DFT results

Formula & Space group & Theory & Result \\
\hline
Y₃Rh₄Ge₁₃ & Pm3̄n & DFT (r2SCAN) & orbital-resolved DOS at E_F for Y 4d (eV⁻¹ per Y atom) 0.27; orbital-resolved DOS at E_F for Rh 4d (eV⁻¹ per Rh atom) 0.19; orbital-resolved DOS at E_F for Ge 4s (eV⁻¹ per Ge atom) 0.039; orbital-resolved DOS at E_F for Ge 4p (eV⁻¹ per Ge atom) 0.24 \\
ScFe₆Si₆ & P6/mmm & DFT (r2SCAN) & orbital-resolved DOS at E_F for Sc 3d (eV⁻¹ per Sc atom) 0.69; orbital-resolved DOS at E_F for Fe 3d (eV⁻¹ per Fe atom) 0.51; orbital-resolved DOS at E_F for Si 3p (eV⁻¹ per Si atom) 0.13 \\
Sn4PTe2Se & P2/m & r2SCAN+rVV10 & orbital-resolved DOS at E_F for Sn 5s (eV⁻¹ per Sn atom) 0.15; orbital-resolved DOS at E_F for Sn 5p (eV⁻¹ per Sn atom) 0.15; orbital-resolved DOS at E_F for P 3p (eV⁻¹ per P atom) 0.41; orbital-resolved DOS at E_F for Te 5s (eV⁻¹ per Te atom) 0.014; orbital-resolved DOS at E_F for Te 5p (eV⁻¹ per Te atom) 0.29; orbital-resolved DOS at E_F for Se 4p (eV⁻¹ per Se atom) 0.19 \\
MgPtZn₂ & Pnma & DFT (r2SCAN) & orbital-resolved DOS at E_F for Pt 5d (eV⁻¹ per Pt atom) 0.14; orbital-resolved DOS at E_F for Zn 3d (eV⁻¹ per Zn atom) 0.008 \\
ordered Ba₂.₅Sr₂.₅Bi₃ & Amm2 & r2SCAN+rVV10 & orbital-resolved DOS at E_F for Ba 5d (eV⁻¹ per Ba atom) 0.006; orbital-resolved DOS at E_F for Sr 4d (eV⁻¹ per Sr atom) 0.001; orbital-resolved DOS at E_F for Bi 6s (eV⁻¹ per Bi atom) 0.00; orbital-resolved DOS at E_F for Bi 6p (eV⁻¹ per Bi atom) 0.002 \\
CuAu₁₄Zn & Amm2 & DFT (r2SCAN) & orbital-resolved DOS at E_F for Cu 3d (eV⁻¹ per Cu atom) 0.082; orbital-resolved DOS at E_F for Au 5d (eV⁻¹ per Au atom) 0.079; orbital-resolved DOS at E_F for Zn 3d (eV⁻¹ per Zn atom) 0.004 \\
Y₃CuGa₃Ge₂ & P6̄2m & DFT (r2SCAN) & orbital-resolved DOS at E_F for Y 4d (eV⁻¹ per Y atom) 0.55; orbital-resolved DOS at E_F for Cu 3d (eV⁻¹ per Cu atom) 0.14; orbital-resolved DOS at E_F for Ga 4s (eV⁻¹ per Ga atom) 0.060; orbital-resolved DOS at E_F for Ga 4p (eV⁻¹ per Ga atom) 0.19; orbital-resolved DOS at E_F for Ge 4s (eV⁻¹ per Ge atom) 0.017; orbital-resolved DOS at E_F for Ge 4p (eV⁻¹ per Ge atom) 0.24 \\
Y₄GaSe₃ & Pm3̄m & DFT (r2SCAN) & orbital-resolved DOS at E_F for Y 4d (eV⁻¹ per Y atom) 0.41; orbital-resolved DOS at E_F for Ga 4s (eV⁻¹ per Ga atom) 0.004; orbital-resolved DOS at E_F for Ga 4p (eV⁻¹ per Ga atom) 0.31; orbital-resolved DOS at E_F for Se 4p (eV⁻¹ per Se atom) 0.041 \\